gaseous GeH3(CF3), name: (trifluoromethyl)germane
functional: r²SCAN-D4//ωB97X-D3(BJ)
remark: not checked against measurements
vertical ionization energy: 11.48 eV
IE_ad: 10.22 eV

gaseous Si(allyl)(OMe)3, name: (allyl)trimethoxysilane
functional: PBE0-D3(BJ)//ωB97X-D3(BJ)
remark: not checked against measurements
vertical ionization energy: 8.83 eV
AIE (cation rearranges): 8.12 eV